Simulation summary

We ran DFT (r2SCAN) on Ba3Al10GeO20 (space group C2/m) (at T = 300 K) and found that its 50% thermal conductivity accumulation frequency is 54 1/cm and its 90% thermal conductivity accumulation frequency is 320 1/cm.
We ran DFT (r2SCAN) on Ba2SrO3 (space group Immm) (at T = 300 K) and found that its 50% thermal conductivity accumulation frequency is 51 1/cm and its 90% thermal conductivity accumulation frequency is 245 1/cm.
We ran r2SCAN+rVV10 on SnS2 (space group R-3m) (at 300 K) and found that its 50% thermal conductivity accumulation frequency is 65 1/cm and its 90% thermal conductivity accumulation frequency is 137 1/cm.
We ran DFT (r2SCAN) on cerium thioborate (space group Pna2_1) (at T = 300 K) and found that its 50% thermal conductivity accumulation frequency is 40 1/cm and its 90% thermal conductivity accumulation frequency is 98 1/cm.